## the reaction SiHCl3* → SiCl3* + H* on Si-terminated TaSi2(10-12) precovered with 7.9 Cl per nm², 1.53 nm² cell
RPBE//rev-vdW-DF2 results
remark: the surface itself rearranges; the layer rearranges into a lower form than its reference; counts from the reactant's rearranged layer; the top may be too high, as its layer is in a higher form than the reactant's; may include a further rebuilding of the surface; the reactant is unbound in this method, so this means little
activation barrier from the adsorbed reactant: 2.59 eV

## beta-silicon nitride, phosphorus-oxygen pair (P_Si–Oᵢ), net magnetization 1 μB (q = 0), 0 μB (q = -1)
HISS + one-dimensional multiphonon theory with HSE06 coupling results
remark: it has rearranged away from the named sites; from an extrapolated curve; other routes probably dominate; such values missed their lab check badly, and real capture can be far faster
direct multiphonon capture cross-section at 300 K (hole capture at charge -1): 5.7e-16 cm²

## Si/Ce co-doped tetragonal ZrO₂ (P42/nmc) with 6.25% Si and 6.25% Ce on the cation sites, zero external stress, random alloy modelled by one Zr₂₈Si₂Ce₂O₆₄ SQS
HSE06 on r2SCAN+rVV10 geometries results
remark: not checked against measurements
highest filled level relative to the polar Pca21 phase's (aligned at the anions): -0.11 eV
lowest empty level relative to the polar Pca21 phase's (aligned at the anions): -0.09 eV

## monolayer boron phosphide on a polar monolayer of α-In2Se3-type Ga2Se3, 2×2 on √3×√3 cells, rotated by 30°, the polar layer strained to fit, the polar layer's dipole away from boron phosphide, which lies on its sixfold side
rev-vdW-DF2 results
remark: not checked against measurements
valence band offset (boron phosphide's edge minus the polar layer's): 0.335 eV
valence band edge of boron phosphide relative to the vacuum below the polar layer: -4.472 eV
conduction band offset (boron phosphide's edge minus the polar layer's): 0.795 eV
conduction band edge of boron phosphide relative to the vacuum below the polar layer: -3.043 eV

## AlAs (aluminum arsenide) [F4̄3m], shear plane (001), shear direction [100], remaining stresses zero
r2SCAN results
remark: on a k-mesh that may miss the band edges
computed band gap (at 38.5% shear strain): 0.00 eV

## amorphous form of InGaZnO₄, O atom (bonded to 1 In and 2 Ga; to 3 Ga without the defect; 2.63 Å from the defect) at an O vacancy holding one H (charge -1; as H on metal; the missing O was bonded to 1 In, 1 Ga and 1 Zn; nearest metals Zn at 1.7 Å, In at 1.9 Å, Ga at 2.3 Å, Ga at 2.6 Å and Ga at 3.1 Å)
r2SCAN results
remark: not checked against measurements; a learned potential made the glass; it may ionize in a larger cell; metals trap two of the electrons, and in HSE06 such forms are almost never as stable as charge +1; without the cell's charged background, about 0.2 eV higher per unit of positive charge; with the core hole its sign may differ
initial-state O 1s binding-energy shift (relative to its element's mean in the defect-free film): -0.25 eV
initial-state O 1s binding-energy shift (relative to the same atom without the defect): -0.31 eV

## near-interface V_O–H defect in the o-Hf₀.₅Zr₀.₅O₂(100)/a-SiO₂ stack, 1.9 Å into the a-SiO₂ from interface 1
TASK results
remark: one site in one model; a metastable level in HSE06; the same calculation in HSE06 missed its lab check
transition level above valence band of orthorhombic Hf0.5Zr0.5O2 (0/-1): 1.94 eV

## amorphous Ga-Zn oxide (Ga:Zn = 1:2), Zn atom (bonded to 3 O; 3.28 Å from the defect) at an O vacancy (charge +2; the missing O was bonded to 1 Ga and 3 Zn; nearest metals Zn at 2.3 Å, Zn at 2.8 Å, Zn at 3.3 Å, Zn at 3.3 Å and Zn at 3.6 Å)
r2SCAN results
remark: not checked against measurements; a learned potential made the glass; includes a lasting rearrangement of the glass; without the cell's charged background, about 0.2 eV higher per unit of positive charge; with the core hole its sign may differ
initial-state Zn 1s binding-energy shift (relative to its element's mean in the defect-free film): 0.24 eV
initial-state Zn 1s binding-energy shift (relative to the same atom without the defect): -0.26 eV

## amorphous In-Ga-Zn oxide (In:Ga:Zn = 1:2:1), O atom (bonded to 1 In and 2 Ga; to 2 Ga without the defect; 2.86 Å from the defect) at an O vacancy holding one H (charge +1; as H on metal; the missing O was bonded to 1 In and 2 Zn; nearest metals Zn at 1.9 Å, In at 1.9 Å, Zn at 1.9 Å, Ga at 3.5 Å and Ga at 3.7 Å)
LAK on r2SCAN geometries results
remark: such values missed their lab check; a learned potential made the glass; includes a lasting rearrangement of the glass
quadrupole coupling C_Q of ¹⁷O: 4.45 MHz

## gas-phase reaction SiBrI₃ + HI → SiI₄ + HBr
transition-state theory with Eckart tunneling on ωB97M-V//ωB97X-D3(BJ) results
remark: this method missed its lab check on rates
log10 of the reaction probability per collision (100 °C, high-pressure limit): -29.2
log10 of the reaction probability per collision (200 °C, high-pressure limit): -23.9
log10 of the reaction probability per collision (300 °C, high-pressure limit): -20.4
log10 of the reaction probability per collision (400 °C, high-pressure limit): -17.9

## intermediate in the gas-phase exchange of ligands between PtHCl(CO)₂ and SiH₄ to give PtH₂(CO)₂ and SiH₃Cl, singlet state, reacting bonds present: old Pt–Cl and new Pt–H only
ωB97X-D3(BJ) results
Pt-Cl distance (bond that the reaction breaks): 2.40 Å
Pt-Cl Mayer bond order (bond that the reaction breaks): 0.61
Si-H distance (bond that the reaction breaks): 2.74 Å
Si-H Mayer bond order (bond that the reaction breaks): 0.06
Pt-H distance (bond that the reaction forms): 1.57 Å
Pt-H Mayer bond order (bond that the reaction forms): 0.80

## sapphire (aluminum oxide), nitrogen-zinc pair (NO–ZnAl), charge 0, spin 1, about C1 symmetry, nucleus: Zn with 5 O at 1.91 to 2.22 Å and 1 N at 2.28 Å, part of the defect, 2.28 Å from the atom with the most spin
r2SCAN on HSE06 geometries results
quadrupole coupling eQVzz/h of ⁶⁷Zn: 23.4 MHz
net spin on the atom (in its Voronoi cell): 0.053 electrons

## amorphous In-Ga-Zn-O (In:Ga:Zn = 1:4:1), O atom (bonded to 3 Ga; 2.67 Å from the defect) at interstitial H (charge +1; as a hydroxyl; nearest metals Ga at 2.3 Å, In at 2.8 Å, Ga at 3.0 Å, Zn at 3.1 Å and Ga at 3.2 Å)
HSE06 on r2SCAN geometries results
remark: such values missed their lab check; a learned potential made the glass; includes a lasting rearrangement of the glass
quadrupole coupling C_Q of ¹⁷O: 5.93 MHz

## 2D NbOBr₂ (monolayer, NbOI₂ prototype), ε_chain = +2%, other axis fixed, relaxed from a polar start
LDA results
remark: not checked against measurements
lattice constant along the metal-oxygen chain axis: 3.890 Å
lattice constant along the halogen-bridged axis: 6.903 Å
thickness between its outer atomic planes: 4.14 Å
metal dimerization (long minus short metal-metal distance across the halogen bridges): 0.945 Å
in-plane 2D polarization: 148 pC/m
effective charge of a metal atom over its polar displacement: 9.9 e

## orthorhombic antimony triselenide [Pnma], strontium-for-antimony substitution (SrSb), Wyckoff position 4c, coordinated by 6 Se at an average distance of 2.95 Å
r2SCAN+rVV10 with HSE06 band edges results
remark: this method missed its lab check
transition level above valence band (+1/-1): 0.29 eV
transition level below conduction band (+1/-1): 1.12 eV

## α-quartz SiO2 [P3221], Ga on Si's site next to interstitial Na, charge +1, spin 1/2, about C1 symmetry, nucleus: Ga with 4 O at 1.75 to 1.97 Å, part of the defect, 1.97 Å from the atom with the most spin
r2SCAN on HSE06 geometries results
remark: HSE06, which gave the structure, may spread the hole too far
quadrupole coupling eQVzz/h of ⁶⁹Ga: 51.9 MHz
net spin on the atom (in its Voronoi cell): -0.010 electrons